Computed values

With rev-vdW-DF2, we obtain for an adlayer of Cp on Al-terminated D023-ZrAl3(110) (cell cross-section 1.47 nm^2) a work function Φ at 0.7 nm⁻² of 4.05 eV, a q<sub>Bader</sub> per adsorbate (average, 0.7 nm⁻²) of -0.78 e, a work function Φ at 1.4 nm⁻² of 3.99 eV, a q<sub>Bader</sub> per adsorbate (average, 1.4 nm⁻²) of -0.79 e, a work function Φ at 2.0 nm⁻² of 4.01 eV and a q<sub>Bader</sub> per adsorbate (average, 2.0 nm⁻²) of -0.79 e.
With RPBE on rescaled r2SCAN geometries, we obtain for a freestanding 0.69 nm thick membrane with (100) surface orientation, made of tetragonal NbAs (I4<sub>1</sub>md) (4 atomic planes, ordered array of 2.4 F adatoms per nm² on the upper surface) (remark: this method missed its lab check on elements' work functions) an average work function of the top and bottom surfaces of 4.36 eV.
With DFT-r2SCAN, we obtain for a freestanding 1.93 nm thick membrane with (0001) surface orientation, made of hexagonal Al<sub>3</sub>Ir (P6<sub>3</sub>/mmc) (15 atomic layers, Al termination on both faces, as-cut d<sub>12</sub> = 1.32 Å to the mixed Al/Ir subsurface layer) (remark: this method missed its lab check on elements' work functions; magnetic here, unlike the bulk, perhaps spuriously) a Φ of 3.87 eV.
With rev-vdW-DF2//r2SCAN+rVV10, we obtain for O/Ir(100) with 6.8 O atoms nm⁻² adsorbed on the originally clean surface (1.18 nm^2 surface supercell) (remark: r2SCAN+rVV10 missed its lab check on level shifts) an electron work function of 6.43 eV and a shift in work function (ΔΦ) caused by the surface modification of 0.63 eV.
Calculations on a freestanding 0.59 nm thick membrane with (101) surface orientation, made of tetragonal MoSi<sub>2</sub> (I4/mmm) (slab of 6 atomic layers cleaved to leave Si 0.99 Å above the underlying Mo plane on each face, upper face carrying an ordered array of 7.4 N adatoms per nm²) with DFT-r2SCAN (remark: this method missed its lab check on elements' work functions; partly reconstructed from the ideal cut; magnetic here, unlike the bulk, perhaps spuriously) yield an average work function of the top and bottom surfaces of 4.85 eV.
Calculations on a freestanding 3.01 nm thick membrane with (0001) surface orientation, made of hexagonal Ti (P6<sub>3</sub>/mmc) (13-layer slab) with DFT-r2SCAN (remark: this method missed its lab check on elements' work functions; magnetic here, unlike the bulk, perhaps spuriously) yield a Φ of 4.00 eV.
With r2SCAN+rVV10, we obtain for a single In atom on unsupported pristine single-layer graphene at 6% equibiaxial tensile strain (as adsorbed, periodic sheet model with 72 atoms) a work function of the atom-bearing side of 3.69 eV.
Calculations on a free-standing 0.81 nm thick (112) film of Pt2Si (I4/mmm) (4 atomic layers) with RPBE on rescaled r2SCAN geometries (remark: this method missed its lab check on elements' work functions) yield a Φ of 5.07 eV.
Calculations on a freestanding 1.69 nm thick membrane with (110) surface orientation, made of cubic Al<sub>2</sub>Sc (Fd-3m) (13-layer slab, Al-terminated on both sides) with DFT-r2SCAN (remark: this method missed its lab check on elements' work functions) yield a Φ of 4.41 eV.
Calculations on an adlayer of chd on Al/Ru-terminated RuAl(110) (1.01 nm² cell, chd: 1,3-cyclohexadiene) with rev-vdW-DF2 yield a work function Φ at 1.0 nm⁻² of 4.23 eV, a q<sub>Bader</sub> per adsorbate (average, 1.0 nm⁻²) of -0.46 e, a work function Φ at 2.0 nm⁻² of 3.78 eV, a q<sub>Bader</sub> per adsorbate (average, 2.0 nm⁻²) of -0.50 e, a work function Φ at 3.0 nm⁻² of 3.60 eV and a q<sub>Bader</sub> per adsorbate (average, 3.0 nm⁻²) of -0.69 e.
With rev-vdW-DF2, we obtain for an adlayer of acac on Pt(111) (1.69 nm² cell, acac: acetylacetonate) a work function Φ at 0.6 nm⁻² of 5.13 eV, a q<sub>Bader</sub> per adsorbate (average, 0.6 nm⁻²) of -0.30 e, a work function Φ at 1.2 nm⁻² of 4.62 eV, a q<sub>Bader</sub> per adsorbate (average, 1.2 nm⁻²) of -0.36 e, a work function Φ at 1.8 nm⁻² of 4.35 eV and a q<sub>Bader</sub> per adsorbate (average, 1.8 nm⁻²) of -0.40 e.
Calculations on H/Au(100) with 5.9 H atoms nm⁻² adsorbed on the originally clean surface (1.34 nm^2 surface supercell) with rev-vdW-DF2//r2SCAN+rVV10 (remark: r2SCAN+rVV10 missed its lab check on level shifts) yield an electron work function of 5.32 eV and a shift in work function (ΔΦ) caused by the surface modification of 0.01 eV.